r²SCAN+rVV10 gives the reaction LaCp3 → C15H14La* + H* (by C-H scission; LaCp3 = tris(cyclopentadienyl)lanthanum) at a full inhibitor layer of butanethiol (bound by BuSH → C4H9S* + ½ H2; 6.1 per nm²), less one molecule per cell, on bare W(110) surface (1.48 nm² cell) (remark: not checked against measurements; the inhibitors move aside, over an unknown barrier; the reference layer relaxed to a lower form; the top may be a constrained point on the way into the layer) a transition-state energy (relative to the separated reactants) of 3.18 eV and a shift of the transition-state energy by the inhibitor (inhibited less uninhibited surface, each at its best site) of 6.67 eV.
r²SCAN+rVV10 gives the reaction O-H* + HfCl4 → O-HfCl3* + HCl at a full inhibitor layer of benzoic acid (bound by PhCOOH + OH* → C7H5O2* + H2O; 5.0 per nm²), less one molecule per cell, on amorphous HfO2 with 6.7 OH per nm² (1.19 nm² cell) (remark: not checked against measurements; a higher saddle may lie on the way; a surface atom is drawn up, over an unknown barrier; an unconfirmed saddle; one patch of a glass that a learned potential made; the inhibitors move aside, over an unknown barrier) a transition-state energy (relative to the separated reactants) of 0.20 eV, an activation barrier (from the adsorbed state) of 0.73 eV and a shift of the transition-state energy by the inhibitor (inhibited less uninhibited surface, each at its best site) of 1.84 eV.
optB88-vdW//r²SCAN+rVV10 gives the reaction Mo(cht)(CO)3 → Mo(cht)(CO)2* + CO* (Mo(cht)(CO)3 = tricarbonyl(cycloheptatriene)molybdenum) at a full inhibitor layer of trimethoxy(propyl)silane (bound by Si(nPr)(OMe)3 → SiC5H13O2* + CH3O*; 1.7 per nm²) on clean TiN(100) surface (1.78 nm² cell) (remark: not checked against measurements; the top may be a constrained point on the way into the layer) a transition-state energy (relative to the separated reactants) of 0.53 eV, an activation barrier (from the adsorbed state) of 1.53 eV and a shift of the transition-state energy by the inhibitor (inhibited less uninhibited surface, each at its best site) of 1.37 eV.
optB88-vdW//r²SCAN+rVV10 gives the reaction O-H* + MoO2Cl2 → O-MoO2Cl* + HCl at a full inhibitor layer of 3-hexyne (bound by hexyne + H* → C6H11*; 2.7 per nm²), less one molecule per cell, on amorphous WO₃ slab with a surface OH density of 4.1 per nm², modeling the native oxide on tungsten (1.46 nm² cell) (remark: not checked against measurements; one patch of a glass that a learned potential made; the top may be a constrained point on the way into the layer) a transition-state energy (relative to the separated reactants) of -0.21 eV, an activation barrier (from the adsorbed state) of 0.51 eV and a shift of the transition-state energy by the inhibitor (inhibited less uninhibited surface, each at its best site) of 0.07 eV.
ωB97M-V//r²SCAN+rVV10 predicts that the reaction Zr(NMe2)4 → Zr(NMe2)4* (between the inhibitors; Zr(NMe2)4 = tetrakis(dimethylamido)zirconium) at a full inhibitor layer of butanethiol (bound by BuSH + OH* → C4H9S* + H2O; 3.0 per nm²), less one molecule per cell, on hydroxylated monoclinic ZrO₂(1̄11) with 4.5 bridging OH nm⁻² (1.33 nm² cell) (remark: not checked against measurements; a lower path may exist; the top may be a constrained point on the way into the layer) has a transition-state energy (relative to the separated reactants) of -1.06 eV and an activation barrier (from the adsorbed state) of 0.80 eV.
ωB97M-V//r²SCAN+rVV10 predicts that the reaction O-H* + HfCl4 → O-HfCl3* + HCl at a full inhibitor layer of butanethiol (bound by BuSH + OH* → C4H9S* + H2O; 5.8 per nm²) on hydroxylated hexagonal La2O3(0001), with 10.0 OH per nm² (1.20 nm² cell) (remark: not checked against measurements; a higher saddle may lie on the way; from a constrained structure, not a true saddle; other bonds change too; the slab has a lower form; the surface has many forms, and lower ones may exist) has a transition-state energy (relative to the separated reactants) of 1.52 eV, an activation barrier (from the adsorbed state) of 1.91 eV and a shift of the transition-state energy by the inhibitor (inhibited less uninhibited surface, each at its best site) of 4.15 eV.
optB88-vdW//r²SCAN+rVV10 predicts that the reaction O-H* + Al(iBu)3 → O-Al(iBu)2* + isobutane (Al(iBu)3 = triisobutylaluminium) at a full inhibitor layer of (dimethylamino)trimethylsilane (bound by SiMe3(NMe2) + H* → SiC3H9* + C2H7N; 2.8 per nm²) on amorphous SiO₂ with 4.1 OH/nm² (1.45 nm² cell) (remark: not checked against measurements; one patch of a glass that a learned potential made; the slab has a lower form) has a transition-state energy (relative to the separated reactants) of 0.80 eV, an activation barrier (from the adsorbed state) of 1.80 eV, a shift of the transition-state energy by the inhibitor (inhibited less uninhibited surface, each at its best site) of 2.03 eV, a reaction energy (from the separated reactants to the adsorbed products) of -2.20 eV and a reaction energy (from the separated reactants to the separated products) of -1.62 eV.
HSE06-D3(BJ)//r²SCAN+rVV10 gives the reaction N-H* + Hf(NMe2)4 → N-Hf(NMe2)3* + HNMe2 (Hf(NMe2)4 = tetrakis(dimethylamido)hafnium) at a full inhibitor layer of butanethiol (bound by BuSH + NH2* → C4H9S* + NH3; 3.4 per nm²), less one molecule per cell, on Si(100)-(2×1) surface with one NH₂ and one H per dimer and all NH₂ groups aligned on one side of the row (1.18 nm² cell) (remark: not checked against measurements; an unconfirmed saddle) a transition-state energy (relative to the separated reactants) of 0.07 eV and an activation barrier (from the adsorbed state) of 0.94 eV.
r²SCAN+rVV10 predicts that the reaction Ru(EtCp)2 → C14H17Ru* + H* (by C-H scission; Ru(EtCp)2 = bis(ethylcyclopentadienyl)ruthenium) on bare Ru(10-10) (0.92 nm² cell) (remark: this method missed its lab check on barriers; crowded by its periodic images; its electronic state is in doubt; r2SCAN+rVV10's magnetism here may be an artefact) has a transition-state energy (relative to the separated reactants) of -3.50 eV.
optB88-vdW//r²SCAN+rVV10 gives the reaction [C6H5N]H* + MoCl5 → [C6H5N]MoCl4* + HCl at a full inhibitor layer of aniline (bound by aniline + OH* → C6H6N* + H2O; 4.9 per nm²) on hydroxylated w-ZnO(0001) with 5.6 bridging OH nm⁻² (1.44 nm² cell) (remark: not checked against measurements; from a constrained structure, not a true saddle; the polar slab has an unscreened field) a transition-state energy (relative to the separated reactants) of 3.51 eV.
optB88-vdW//r²SCAN+rVV10 predicts that the reaction MoCl5 → MoCl4* + Cl* at a full inhibitor layer of ethanol (bound by EtOH → C2H5O* + ½ H2; 5.4 per nm²) on bare Co(0001) (1.47 nm² cell) (remark: not checked against measurements; from a constrained structure, not a true saddle; the top may be a constrained point on the way into the layer) has a transition-state energy (relative to the separated reactants) of -1.33 eV.
optB88-vdW//r²SCAN+rVV10 predicts that the reaction Ru(PhEt)(Et-chd) → Ru(PhEt)* + Et-chd (Ru(PhEt)(Et-chd) = (1-ethyl-1,4-cyclohexadiene)(ethylbenzene)ruthenium) on amorphous Si₃N₄ surface with 4.3 F atoms and 4.3 NH groups per nm² (1.16 nm² cell) (remark: r2SCAN+rVV10 missed its lab check on barriers; a higher saddle may lie on the way; a lower path may exist; an approximate top, which may be no true saddle; its edge-sharing tetrahedra may be unusually reactive; one patch of a glass that a learned potential made; the slab has a lower form) has a transition-state energy (relative to the separated reactants) of 0.73 eV.
r²SCAN+rVV10 gives the reaction Si2Cl6 → Si(SiCl3)Cl2* + Cl* at a full inhibitor layer of aniline (bound by aniline → C6H6N* + ½ H2; 5.4 per nm²) on bare Cu(111) (1.48 nm² cell) (remark: not checked against measurements; a surface atom is drawn up, over an unknown barrier; from a constrained structure, not a true saddle; its electronic state is in doubt) a transition-state energy (relative to the separated reactants) of 2.75 eV, an activation barrier (from the adsorbed state) of 3.09 eV and a shift of the transition-state energy by the inhibitor (inhibited less uninhibited surface, each at its best site) of 2.76 eV.
optB88-vdW//r²SCAN+rVV10 gives the reaction Ru(EtCp)(dmpd) → RuC14H20* (in which its Ru-C bond parts; Ru(EtCp)(dmpd) = (2,4-dimethylpentadienyl)(ethylcyclopentadienyl)ruthenium) on model native oxide of Mo: a-MoO₃, 4.1 OH nm⁻² (1.46 nm² cell) (remark: r2SCAN+rVV10 missed its lab check on barriers; a spin crossing wasn't calculated; an approximate top, which may be no true saddle; its electronic state is in doubt; one patch of a glass that a learned potential made; the path was followed in a higher electronic state) a transition-state energy (relative to the separated reactants) of -1.07 eV.
r²SCAN+rVV10 gives the reaction O-H* + Hf(NMe2)4 → O-Hf(NMe2)3* + HNMe2 (Hf(NMe2)4 = tetrakis(dimethylamido)hafnium) at a full inhibitor layer of bis(dimethylamino)dimethylsilane (bound by SiMe2(NMe2)2 + H* → SiC4H12N* + C2H7N; 1.9 per nm²), less one molecule per cell, on native-oxide model for ruthenium consisting of a disordered RuO₂ layer on Ru(0001) with 3.8 OH per square nanometre (1.57 nm² cell) (remark: not checked against measurements; from a constrained structure, not a true saddle; its electronic state is in doubt; one patch of a glass that a learned potential made; the products lie above the transition state) a transition-state energy (relative to the separated reactants) of -3.35 eV and a shift of the transition-state energy by the inhibitor (inhibited less uninhibited surface, each at its best site) of -0.02 eV.
r²SCAN+rVV10 predicts that the reaction [C4H9O3P]H* + MoCl5 → [C4H9O3P]MoCl4* + HCl at a full inhibitor layer of butylphosphonic acid (bound by BuPO3H2 → PC4H10O3* + ½ H2; 4.8 per nm²) on bare Pt(111) (1.67 nm² cell) (remark: not checked against measurements; from a constrained structure, not a true saddle; the products lie above the transition state) has a transition-state energy (relative to the separated reactants) of -0.33 eV.
r²SCAN+rVV10 predicts that the reaction [C6H5N]H* + Ru(EtCp)2 → [C6H5N]Ru(EtCp)* + EtCpH (Ru(EtCp)2 = bis(ethylcyclopentadienyl)ruthenium) at a full inhibitor layer of aniline (bound by aniline → C6H6N* + ½ H2; 3.9 per nm²) on Mo(110), with half a layer of O in threefold hollows (2×1) (1.82 nm² cell) (remark: not checked against measurements; from a constrained structure, not a true saddle) has a transition-state energy (relative to the separated reactants) of 5.28 eV and an activation barrier (from the adsorbed state) of 5.99 eV.
optB88-vdW//r²SCAN+rVV10 predicts that the reaction Ru(EtCp)2 → C14H17Ru* + H* (by C-H scission; Ru(EtCp)2 = bis(ethylcyclopentadienyl)ruthenium) at a full inhibitor layer of butanethiol (bound by BuSH → C4H9S* + ½ H2; 6.5 per nm²) on clean NiAl(110) surface (0.92 nm² cell) (remark: not checked against measurements; a surface atom is drawn up, over an unknown barrier; an inhibitor lifts off the surface, over an unknown barrier; from a constrained structure, not a true saddle; includes a rearrangement of the surface; its electronic state is in doubt) has a transition-state energy (relative to the separated reactants) of 2.23 eV and a shift of the transition-state energy by the inhibitor (inhibited less uninhibited surface, each at its best site) of 2.28 eV.
optB88-vdW//r²SCAN+rVV10 predicts that the reaction WOCl4 → WOCl3* + Cl* at a full inhibitor layer of aniline (bound by aniline + OH* → C6H6N* + H2O; 4.5 per nm²), less one molecule per cell, on amorphous Al₂O₃ with 7.2 OH/nm² (1.11 nm² cell) (remark: not checked against measurements; from a constrained structure, not a true saddle; one patch of a glass that a learned potential made; the slab has a lower form) has a transition-state energy (relative to the separated reactants) of 1.21 eV, an activation barrier (from the adsorbed state) of 2.12 eV and a shift of the transition-state energy by the inhibitor (inhibited less uninhibited surface, each at its best site) of 2.23 eV.